Q: What does ωB97X-D3(BJ) give for gaseous CBrI⁻ (doublet, anion of: bromoiodomethylene)?
A: The C-Br distance is 2.010 Å, the C-I distance is 2.233 Å and the Br-C-I angle is 105 degrees.